First-principles data

amorphous SiO2 with 4.1 OH per 100 Å² of surface, reaction Mo(CO)6 → Mo(CO)5* + CO at a full inhibitor layer of benzotriazole (bound by benzotriazole + OH* → C6H4N3* + H2O; 2.1 per nm²), 1.45 nm² cell, gas at 10 Pa by transition-state theory on rev-vdW-DF2//r2SCAN+rVV10 (remark: not checked against measurements; one patch of a glass that a learned potential made; the slab has a lower form; with estimated vibrations) -> Arrhenius activation energy of the reaction from the adsorbed state at 250 °C 1.42 eV, log10 of the forward rate constant from the adsorbed state (s⁻¹) at 250 °C -1.5, log10 of the backward rate constant (s⁻¹) at 250 °C 8.0, activation energy from the local Arrhenius slope for gaseous product desorption at 250 °C 0.11 eV, lg(k_des/s⁻¹) for gaseous product desorption, T = 250 °C 12.5, log10 of the reactive sticking coefficient at 250 °C -13.4